DFT results

Task: estimate the r²SCAN result for LuNi2B2 [I4/mmm].
Answer: mass density 9.73 g/cm^3, signed distance to the hull of all other phases (positive above) 46 meV/atom, cohesive energy per atom 5.75 eV atom⁻¹ and N(EF) 0.62 per eV per atom

Task: estimate the r²SCAN result for trigonal Co1 Ni1 Te2 [#164] (spin-restricted).
Answer: mass density 8.71 g/cm^3, cohesive energy per atom 3.52 eV atom⁻¹ and N(EF) 0.67 per eV per atom

Q: What does r²SCAN give for orthorhombic Au3 Rb1 Tl1 [#63]?
A: The mass density is 8.65 g/cm^3, the signed distance to the hull of all other phases (positive above) is 135 meV/atom, the cohesive energy per atom is 2.72 eV atom⁻¹ and the N(EF) is 0.32 per eV per atom.

Task: estimate the GGA-PBE result for orthorhombic Al2 Lu1 O6 Sc1 [#26].
Answer: mass density 6.21 g/cm^3, signed distance to the hull of all other phases (positive above) 45 meV/atom and cohesive energy per atom 6.62 eV atom⁻¹

Task: estimate the r2SCAN+rVV10 result for mazorite (barium orthophosphate).
Answer: mass density 5.31 g/cm^3, signed distance to the hull of all other phases (positive above) -163 meV/atom and cohesive energy per atom 6.03 eV atom⁻¹
In experiments on it, the density is 5.25 g/cm³.

Q: What does r2SCAN+rVV10 give for monoclinic Cl4 Mo1 Tl1 [#12]?
A: The mass density is 4.97 g/cm^3, the signed distance to the hull of all other phases (positive above) is 23 meV/atom and the cohesive energy per atom is 3.53 eV atom⁻¹.

Task: estimate the r²SCAN result for orthorhombic Cl1 Cs5 S2 [#19].
Answer: mass density 3.81 g/cm^3, signed distance to the hull of all other phases (positive above) 21 meV/atom and cohesive energy per atom 2.79 eV atom⁻¹

Q: What does r2SCAN+U give for Sr3NiTa2O9 [P-3m1]?
A: The mass density is 7.17 g/cm^3 and the signed distance to the hull of all other phases (positive above) is -30 meV/atom.

Task: estimate the r²SCAN result for Ac2CdO2S2 [P-4m2].
Answer: mass density 7.05 g/cm^3 and cohesive energy per atom 5.47 eV atom⁻¹

Task: estimate the r2SCAN+U result for tetragonal Mn2 O6 Pt1 [#136].
Answer: mass density 7.57 g/cm^3

Q: What does HSE06 give for cubic Ag1 Cu1 F6 Tl2 [#225]?
A: The mass density is 7.16 g/cm^3.

Q: What does r2SCAN+rVV10 give for orthorhombic Au1 Rb1 Se1 [#63]?
A: The mass density is 6.37 g/cm^3, the signed distance to the hull of all other phases (positive above) is -47 meV/atom and the cohesive energy per atom is 3.24 eV atom⁻¹.

Task: estimate the r²SCAN result for tetragonal Fe4 Sn1 V2 Zn1 [#123].
Answer: mass density 7.77 g/cm^3, signed distance to the hull of all other phases (positive above) 142 meV/atom, cohesive energy per atom 4.05 eV atom⁻¹ and N(EF) 0.42 per eV per atom

Q: What does r2SCAN+D4 give for monoclinic hexabromodisilane [#12]?
A: The mass density is 3.26 g/cm^3 and the signed distance to the hull of all other phases (positive above) is 4 meV/atom.

Q: What does GGA-PBE give for hexagonal B10 Gd3 V2 [#191]?
A: The mass density is 7.34 g/cm^3, the cohesive energy per atom is 6.22 eV atom⁻¹ and the N(EF) is 0.22 per eV per atom.

Task: estimate the r²SCAN result for triclinic Ca2 O12 Zr5 [#2].
Answer: mass density 5.02 g/cm^3, signed distance to the hull of all other phases (positive above) 24 meV/atom and cohesive energy per atom 7.15 eV atom⁻¹

Q: What does r2SCAN+U give for orthorhombic Fe2 O4 Sr1 [#46]?
A: The mass density is 4.37 g/cm^3.

Q: What does r²SCAN give for rhombohedral La2 Rh7 [#166]?
A: The mass density is 10.34 g/cm^3, the signed distance to the hull of all other phases (positive above) is 6 meV/atom, the cohesive energy per atom is 5.59 eV atom⁻¹ and the N(EF) is 0.92 per eV per atom.

Task: estimate the r2SCAN+rVV10 result for hexagonal Ba1 C1 Cu1 F2 O3 [#176].
Answer: mass density 5.12 g/cm^3, signed distance to the hull of all other phases (positive above) 7 meV/atom and cohesive energy per atom 5.41 eV atom⁻¹

Q: What does GGA-PBE give for TmPd5In4 [R-3m]?
A: The mass density is 10.42 g/cm^3, the signed distance to the hull of all other phases (positive above) is 6 meV/atom and the N(EF) is 0.36 per eV per atom.

Q: What does r2SCAN+rVV10 give for orthorhombic K1 Pt1 Te1 [#51]?
A: The mass density is 6.49 g/cm^3, the signed distance to the hull of all other phases (positive above) is 216 meV/atom, the cohesive energy per atom is 3.74 eV atom⁻¹ and the N(EF) is 0.58 per eV per atom.

Task: estimate the r²SCAN result for rhombohedral B1 C2 N1 [#160].
Answer: mass density 3.48 g/cm^3 and cohesive energy per atom 6.96 eV atom⁻¹

Q: What does r2SCAN+rVV10 give for orthorhombic Ag1 Bi1 Se4 Sn2 [#65]?
A: The mass density is 7.06 g/cm^3, the signed distance to the hull of all other phases (positive above) is 34 meV/atom, the cohesive energy per atom is 3.30 eV atom⁻¹ and the N(EF) is 0.08 per eV per atom.

Task: estimate the GGA-PBE result for cubic Hg1 N1 Nd3 [#221].
Answer: mass density 8.52 g/cm^3, signed distance to the hull of all other phases (positive above) -26 meV/atom and N(EF) 0.71 per eV per atom

Task: estimate the r2SCAN+rVV10 result for monoclinic Bi3 Te10 Tl5 Tm2 [#12].
Answer: mass density 7.80 g/cm^3 and signed distance to the hull of all other phases (positive above) 29 meV/atom

Task: estimate the r2SCAN+U result for NaLi2FeF6 [P-31c].
Answer: mass density 3.02 g/cm^3 and signed distance to the hull of all other phases (positive above) 39 meV/atom

Q: What does r2SCAN+U give for monoclinic Fe1 Ge3 O8 [#10]?
A: The mass density is 5.81 g/cm^3.

Q: What does r²SCAN give for monoclinic boron trioxide [#5]?
A: The mass density is 0.34 g/cm^3, the signed distance to the hull of all other phases (positive above) is 38 meV/atom and the cohesive energy per atom is 6.69 eV atom⁻¹.
Experimentally, B2O3 (amorphous) has a density of 1.8 g/cm³. Experimentally, B2O3 (phase not stated) has a cohesive energy of 754.43 kcal/mol (single crystal, atomization enthalpy at 298.15 K).

Task: estimate the r²SCAN result for tetragonal Ag2 Ba1 Cs1 Te4 [#107].
Answer: mass density 6.08 g/cm^3, signed distance to the hull of all other phases (positive above) 3 meV/atom, cohesive energy per atom 3.07 eV atom⁻¹ and N(EF) 0.258 per eV per atom

Q: What does r²SCAN give for rhombohedral strontium disilicide [#166]?
A: The mass density is 3.19 g/cm^3, the signed distance to the hull of all other phases (positive above) is 54 meV/atom, the cohesive energy per atom is 4.08 eV atom⁻¹ and the N(EF) is 0.20 per eV per atom.
Experimentally, SrSi2 (phase not stated) has a density of 3.35 g/cm³ (cubic).

Q: What does r2SCAN+U give for tetragonal Cu1 F4 Rb1 [#140] (spin-restricted)?
A: The mass density is 3.64 g/cm^3.

Task: estimate the r2SCAN+rVV10 result for rhombohedral Pb1 Te2 Tl2 [#166].
Answer: mass density 8.40 g/cm^3, signed distance to the hull of all other phases (positive above) 25 meV/atom and cohesive energy per atom 2.95 eV atom⁻¹